Calculated properties

compound, symmetry, system, method, remark, result, experiment
lutetium-doped wurtzite AlN (8.33% of cation sites), -, "+2% biaxially strained (0001) film, disorder represented by a single Al44Lu4N48 SQS, concerted polarization flip through the flat-layered hexagonal structure", r2SCAN+rVV10, -, mean displacement of the anion sublattice relative to the cation sublattice 1.076 Å; mean effective charge of an anion over its switching displacement -3.03 e, -
aluminum impurity at the CSL Σ5 (310)[001] symmetric tilt boundary in fcc iridium, -, "solute on the Ir site 2.9 Å away from the interface plane, boundary area of 0.94 nm² per solute atom", r2SCAN, this method missed its lab check, segregation energy ΔE_seg from a bulk Ir substitutional site (negative if bound) 0.09 eV, -
an adatom of Os on free-standing monolayer 2H-MoTe2, -, -, r2SCAN+rVV10+SOC, the same atoms are lower as another defect; such values missed their lab check, (0/1+) defect level above the top of the valence band -0.11 eV; (0/1+) defect level below the bottom of the conduction band 1.15 eV; vacuum-aligned ε(+1/0) -5.06 eV; (1−/0) defect level above the top of the valence band 0.96 eV; (1−/0) defect level below the bottom of the conduction band 0.08 eV; vacuum-aligned ε(0/-1) -3.99 eV, -
one Rh atom on free-standing graphene with a four-atom hole (one C and its three neighbours) whose 6 rim atoms each carry one H, -, -, r2SCAN+rVV10, this method missed its lab check, "energy at the penetration transition state, referenced to the free atom -2.47 eV; saddle-point energy for Rh permeation through the sheet, relative to bulk Rh 3.31 eV; transition-state energy for passing through the sheet, relative to an adatom on the pristine sheet -1.08 eV", -
an isolated pair of neutral S and Cu atoms, -, "lowest electronic state found, the interaction energy over the bare nuclei's repulsion", scalar-relativistic r2SCAN, not checked against measurements, screening function φ(1.8 Å) -0.000737, -
cubic Al1 Pt1, P213, -, RPBE on rescaled r2SCAN geometries, -, Fermi-level density of states D(EF) of the bulk crystal 0.185 states/(eV atom), -
rutile TiO2 with 1 Sc for Ti and 1 Cl for O in 8 formula units, -, "lowest arrangement found, stress-free, space group Cm, the ideal rutile cell's axes a ≤ b", PBEsol on r2SCAN+rVV10 geometries, not checked against measurements, a-axis Born effective charge averaged over the Ti atoms 5.67 e; mean titanium dynamical effective charge along the b axis 5.59 e; mean Ti Born charge Z* parallel to the c axis 6.52 e; a-axis Born effective charge averaged over the Sc atoms 4.26 e; mean scandium dynamical effective charge along the b axis 4.30 e; mean Sc Born charge Z* parallel to the c axis 5.90 e, -
ferroelectric o-phase (Pca21) Hf0.5Zr0.5O2 (001) layer between two grounded W (110) contacts, -, "thickness 8 cation layers, ordered alloy, bcc-W strained to the film's in-plane lattice, single domain, abrupt interfaces, cubic fluorite as the polarization reference, top interface enriched by 1/2 N per outermost cation, polarization pointing up", r2SCAN+rVV10, not checked against measurements, normalized out-of-plane polarization P/P_bulk in the middle of the film 106 %, -
perovskite-structured NaTaO3, -, "(001) film at -3% biaxial strain, space group Pna21, pseudocubic axes a ≤ b, single domain at 0 K and fixed strain", r2SCAN+rVV10 with PBEsol's Born charges and ε∞, "this method missed its lab check; seems to include a switch that may be irreversible; the cell is polar, so this may be a frozen ferroelectric's response; the soft mode is very sensitive to the pseudopotentials", "through-thickness large-signal dielectric constant κ for a ±1 MV/cm field swing 272; induced OOP polarization at 1 MV/cm (dielectrically stiffer sense) 8.01 μC cm⁻²; stored energy density U (E = 1 MV/cm, out of plane, stiffer polarity) 3.20 J/cm³", -
cubic Y2O3, Ia-3, "Cd on Y's site, on the 8a site with 6 O neighbours at a mean 2.28 Å, in the growth that favours it most, with chemical potentials relative to the elements of -1.42 eV for Cd and -8.04 eV for Y", r2SCAN with HSE06 band edges, not checked against measurements, formation energy at the VBM for charge state -1 3.01 eV; formation energy at the VBM for charge state -2 8.69 eV; formation energy at the VBM for charge state -3 13.78 eV; formation energy with the Fermi level at midgap 0.18 eV, -
wurtzite ZnO with Cd on 16.7% of the cation sites, -, "stress-free, one quasi-random Zn40Cd8O48 cell, single domain", PBEsol, "the same calculation in r2SCAN+rVV10 missed its lab check; the gap is narrow, which makes responses unsure", "piezoelectric strain constant d33 14.9 pm/V; piezoelectric strain constant d31 -7.3 pm/V; piezoelectric strain constant d15 -16.0 pm/V; effective piezoelectric coefficient d33,f of a clamped film along c 6.81 pm/V", -
amorphous indium-gallium oxide (2:1 In:Ga), -, "O atom (neighbours Ga at 1.84 Å (which has 3 O), In at 2.10 Å (6 O), In at 2.11 Å (5 O); 3.34 Å from the defect) at an O vacancy (charge +1; the missing O was bonded to 2 In and 2 Ga; nearest metals Ga at 1.8 Å, In at 2.5 Å, Ga at 2.6 Å, In at 2.8 Å and Ga at 3.4 Å)", HSE06 on r2SCAN geometries, not checked against measurements; a learned potential made the glass; it may ionize in a larger cell; this form is never the stable one in HSE06, isotropic component of the ¹⁷O hyperfine tensor -48.8 MHz; smallest-magnitude principal value of the ¹⁷O hyperfine tensor -42.9 MHz; principal value of A(¹⁷O) with the second-largest magnitude -43.4 MHz; largest-magnitude principal component of the oxygen-17 hyperfine interaction -60.0 MHz, -
Cu, Fm-3m, "(557) surface, unreconstructed, vicinal to (111)", LDA on rescaled PBEsol geometries, not checked against measurements, surface formation energy 1.92 J m-2, Cu (Fm-3m): mean surface energy 1.7 J/m² (solid-vapor)
clean (0001) surface of ruthenium, -, "surface Ru atom (bonded to H and 9 Ru; level with the adsorbate-free surface's top heavy atom) beside reacted Ta(NMe2)5 (split into C8H24N4Ta (on Ru) and C2H6N (on Ru)), adsorption density 0.99 nm⁻²", r2SCAN on r2SCAN+rVV10 geometries, other products may be lower, ground-state Bader charge of Ru -0.01 e; Bader charge of Ru with the core hole (hole charge included) -0.28 e, -
first transition state for Mo–O bond cleavage in MoO2(OH)-OMoO2OH (MoO3 cluster model) by NH3 in water, -, "3 further explicit waters, etchant at 1 mol/L, a path on which the metal first binds the new group; at this point: Mo-N forms and H transfer", ωB97M-V/SMD//B3LYP-D4, -, Mo-O Wiberg bond order (bond to the leaving group) 0.86; IAO partial charge of the central Mo 1.94 e; net atomic charge of the leaving O from IAO population analysis -0.81 e; Mo-N Wiberg bond order (forming bond) 0.06, -
"Ge-terminated Si(001)-(2×1), clean apart from the reaction site, with Ge as the top atomic layer", -, "reaction GeH2* → Ge* + H2(g) (elimination from an adsorbed fragment; the group's H leaves with one of its own H atoms) bridging neighbouring atoms of two dimers in one row (Ge and Ge), surface supercell of 2.36 nm²", HSE06-D3(BJ)//r2SCAN+rVV10, not checked against measurements; other bonds change too; the surface rearranged as it relaxed, "energy change of reaction, final state = separated products 0.25 eV; reaction energy to the adsorbed products, before desorption 0.21 eV; energy cost of desorbing the gaseous product from the surface 0.04 eV", -